{"compound": "otherwise Cl-terminated Si(001)-(2×1)", "system": "reaction GeH3CH3(g) → GeH2CH3* + H* (dissociative adsorption) at the two atoms of one dimer (bare Si and bare Si), 2.36 nm² cell", "method": "r²SCAN+rVV10", "change in activation energy on including ZPE, with the adsorbed state as the initial state [eV]": -0.04, "ZPE(TS) − ZPE(separated reactants) [eV]": 0.00, "zero-point energy correction to the adsorption energy before reaction [eV]": 0.04, "change in zero-point energy from the separated reactants to the product [eV]": 0.06}
{"compound": "(101) surface of α-cristobalite SiO₂ with a single-silanol density of 4.9 nm⁻²", "system": "etch step (*O)3Si(OCH3) + H2O(g) → (*O)2Si(OCH3)(OH) + *OH (H2O breaking the Si-O back bond), 1.63 nm² cell", "method": "r²SCAN+rVV10", "ΔE_ZPE, adsorbed reactant to TS [eV]": -0.09, "ΔZPE (separated reactants → TS) [eV]": 0.03, "ZPE correction to the reactant adsorption energy [eV]": 0.12, "ΔZPE_rxn (separated reactants → product) [eV]": 0.11}
{"compound": "hydroxylated m-HfO₂(1̄11), OH_t = 2.3 nm⁻² and OH_br = 2.3 nm⁻² (t = terminal, br = bridging)", "system": "reaction O-SiMe2(NMe2)* + H2O → O-SiMe2(OH)* + HNMe2 (co-reactant's ligand exchange; following O-H* + SiMe2(NMe2)2 → O-SiMe2(NMe2)* + HNMe2; the grafted Si is bonded to one O of the surface), 1.31 nm² cell", "method": "r²SCAN+rVV10", "change in activation energy on including ZPE, with the adsorbed state as the initial state [eV]": -0.07, "ZPE(TS) − ZPE(separated reactants) [eV]": 0.04, "zero-point energy correction to the adsorption energy before reaction [eV]": 0.11, "change in the reaction energy on including ZPE, for separated reactants going to separated products [eV]": 0.14}
{"compound": "clean Si(001)-(2×1) whose top two atomic layers are Ge", "system": "reaction SiH2Cl2(g) → SiHCl2* + H* (dissociative adsorption) at the two atoms of one dimer (bare Ge and bare Ge), 2.36 nm² cell", "method": "r²SCAN+rVV10", "change in activation energy on including ZPE, with the adsorbed state as the initial state [eV]": -0.06, "ZPE(TS) − ZPE(separated reactants) [eV]": -0.04, "zero-point energy correction to the adsorption energy before reaction [eV]": 0.01, "change in zero-point energy from the separated reactants to the product [eV]": 0.00}
{"compound": "a-Si₃N₄ surface at coverages of 4.3 nm⁻² for NH₂ and 4.3 nm⁻² for NH", "system": "etch step (*N)3SiF + HF(g) + H2O(g) → (*N)2SiF2 + *NH + H2O(g) (HF breaking the Si-N back bond, with H2O as the proton's relay), at the Si that starts bonded to F at 1.61, N at 1.74, N at 1.74 and N at 1.75 Å, whose 1.74 Å bond breaks, 1.16 nm² cell", "method": "r²SCAN+rVV10", "remark": "one patch of a glass that a learned potential made; one site of one small amorphous model; the surface is metastable, as it has a lower form", "ΔE_ZPE, adsorbed reactant to TS [eV]": -0.01, "ΔZPE (separated reactants → TS) [eV]": 0.18, "zero-point energy correction to the co-adsorption energy of the two reactant molecules [eV]": 0.19}
{"compound": "hydroxylated TiO₂ (anatase) (001), 4.7 terminal OH/nm^2", "system": "reaction O-H* + HfCl4 → O-HfCl3* + HCl (first ligand exchange), 1.28 nm² cell", "method": "r²SCAN+rVV10", "change in activation energy on including ZPE, with the adsorbed state as the initial state [eV]": -0.13, "ZPE(TS) − ZPE(separated reactants) [eV]": -0.07, "zero-point energy correction to the adsorption energy before reaction [eV]": 0.07, "change in the reaction energy on including ZPE, for separated reactants going to separated products [eV]": -0.08}
{"compound": "hydroxylated α-Al₂O₃(0001) surface (15.3 bridging OH nm⁻²)", "system": "reaction O-HfCl3* + H2O → O-HfCl2(OH)* + HCl (co-reactant's ligand exchange; following O-H* + HfCl4 → O-HfCl3* + HCl; the grafted Hf is bonded to one O and two OH of the surface), 1.37 nm² cell", "method": "r²SCAN+rVV10", "change in activation energy on including ZPE, with the adsorbed state as the initial state [eV]": -0.14, "ZPE(TS) − ZPE(separated reactants) [eV]": -0.05, "zero-point energy correction to the adsorption energy before reaction [eV]": 0.09, "change in the reaction energy on including ZPE, for separated reactants going to separated products [eV]": -0.08}
{"compound": "Al₀.₅Ga₀.₅As(110) surface without adsorbates", "system": "reaction PH3(g) → PH2* + H* (dissociative adsorption; PH2 goes to the Ga atom and H to the As atom) at two bonded surface atoms (bare Ga and bare As), 1.36 nm² cell", "method": "r²SCAN+rVV10", "remark": "one random arrangement of the alloy", "change in activation energy on including ZPE, with the adsorbed state as the initial state [eV]": -0.11, "ZPE(TS) − ZPE(separated reactants) [eV]": -0.04, "zero-point energy correction to the adsorption energy before reaction [eV]": 0.08, "change in zero-point energy from the separated reactants to the product [eV]": 0.03}
{"compound": "otherwise hydrogen-terminated 4H-SiC(0001̄) surface with steps one bilayer high", "system": "reaction Br* + H* → HBr(g) (recombinative desorption) at an atom of a step's edge and a top atom bonded to it (Si-Br and C-H), 2.62 nm² cell", "method": "r²SCAN+rVV10", "remark": "the saddle may be that of another motion", "zero-point correction to the activation barrier [eV]": -0.15}